Formula, Symmetry, System, Functional, Result
MoRb₂Br₅Cl, Fmm2, -, HSE06, sizes of the largest moments within atomic spheres (Mo) 1.39 μB
PtK₄As₂, R3̄m, -, r2SCAN+rVV10, energy above hull 24 meV/atom; cohesive energy 2.79 eV/atom; density 3.40 g/cm³; formation energy with spin-orbit coupling -0.502 eV/atom
AlVMn₂, P4/mmm, -, r2SCAN, field gradient Vzz (Mn) -1.09 ×10²¹ V/m²; field gradient's asymmetry (Mn) 0.00; quadrupole coupling size (Mn) 8.67 MHz; highest NQR line (Mn) 2.60 MHz; field gradient Vzz (V) 1.49 ×10²¹ V/m²; field gradient's asymmetry (V) 0.00
C₈H₂₄Cl₂CuN₄O₈, P1̄, -, r2SCAN+rVV10, calculated band gap 1.62 eV
C14H4N4O2S2, P21/c, -, r2SCAN+rVV10, "electrons per atom (filled shells, N 2p) 3.6; band centre from the valence band top (filled shells, N 2p) -3.51 eV; electrons per atom (filled shells, S 3p) 3.1; band centre from the valence band top (filled shells, S 3p) -3.91 eV"
ordered Zr₀.₅Ti₁.₅Se₃, R3̄, -, r2SCAN, net moment 0.00 μB/atom
ordered NbW₀.₅Mo₀.₅, P4/mmm, -, r2SCAN, states at Fermi level with spin-orbit coupling 0.55 per eV per atom
InTl₂Na₃O₆, C2/m, -, r2SCAN, hole mass (along b) 2.6 m_e; hole mass (along a) 3.2 m_e; hole mass (normal to the ab plane) 11 m_e
Zn₂Pd₈Rh, C2/m, -, r2SCAN, net moment 0.15 μB/atom
AuSc₃O, I4/mcm, -, r2SCAN, plasma frequency 2.17 eV; rms Fermi velocity 3.51 ×10⁵ m/s; resistivity times mean free path 37.5 ×10⁻¹⁶ Ω m²; lowest plasma frequency 2.01 eV; highest plasma frequency 2.46 eV; resistivity times mean free path along best axis 31.2 ×10⁻¹⁶ Ω m²
La2NiIr, Amm2, -, r2SCAN, field gradient Vzz (Ni) 4.25 ×10²¹ V/m²; field gradient's asymmetry (Ni) 0.17; quadrupole coupling size (Ni) 16.7 MHz; highest NQR line (Ni) 8.37 MHz
Na3LaNp2Se6, C2/m, 237Np Mössbauer spectrum, r2SCAN+rVV10, isomer shift against NpAl2 (Np) 23 mm/s
Cr₂FeBaO₈, P1̄, -, r2SCAN+U, elastic constant (C11) 44.9 GPa; elastic constant (C12) -9.4 GPa; elastic constant (C13) 20.5 GPa; elastic constant (C22) 44.5 GPa; elastic constant (C23) 21.7 GPa; elastic constant (C33) 71.0 GPa
C₄H₈Cl₃GaO, P2₁/m, -, HSE06, calculated band gap 6.56 eV
BaSbO₄B, Pnma, -, r2SCAN, mean Bader charge (Ba) 1.66 e; mean Bader charge (Sb) 1.85 e; mean Bader charge (B) 2.40 e; mean Bader charge (O) -1.48 e
Sn₂InAuBa, I4mm, -, r2SCAN, resistivity times mean free path along worst axis 32.4 ×10⁻¹⁶ Ω m²